formula; symmetry; theory; heat of formation [eV atom⁻¹]
CrSiSe3; #149; r2SCAN+rVV10; -0.49